crystal, space group, system, method, result, experimental value
1T-HfSe2, -, under 6 GPa pressure, rev-vdW-DF2, mean atomic volume 22.1 Å3/atom, -
gamma-Si3N4, Fd-3m, +3% uniaxial strain along [111], HSE06+BSE, BSE refractive index at 589 nm 2.286, unstrained Si3N4 (phase not stated): refractive index 2 (at 500 nm)
R-Nb2O5, -, "+2% strain along [010], no Poisson relaxation", PBEsol, lowest zone-centre optic mode frequency (negative when imaginary) 118.3 cm-1; average electronic part of the relative permittivity 5.294; isotropically averaged refractive index n(λ → ∞) 2.301, "unstrained Nb2O5 (B, C2/c): refractive index 2.64 (at 632.8 nm)"
KNaYScSe4, P2/m, -, r²SCAN, directionally averaged hole effective mass (harmonic mean) 0.440 mₑ, -
purple plague (AuAl2), -, -, LAK, density of states within about 0.4 eV of the Fermi energy 0.325 states/eV per atom, -
CsSbTe2, R-3m, -, PBEsol on HSE06 bands + spin-orbit coupling, mean mobility of electrons over crystal directions at 300 K 200.4 cm²/(V s); electron mobility perpendicular to the c axis at 300 K 273.5 cm²/(V s); c-axis electron mobility at 300 K 54.09 cm²/(V s); hole mobility μh at 300 K (averaged over directions) 10.35 cm²/(V s); basal-plane μp at 300 K 13.80 cm²/(V s); out-of-plane (c-axis) hole mobility at 300 K 3.442 cm²/(V s), -
In3Al2As5 (indium aluminum arsenide), R3m, under 2 GPa pressure, SevenNet-l3i5+D3(BJ) (machine-learned potential), lowest zone-centre optic mode frequency (negative when imaginary) 30.70 cm-1, -
NbMoGe4, C2/m, -, r²SCAN, mean atomic volume 15.6 Å3/atom, -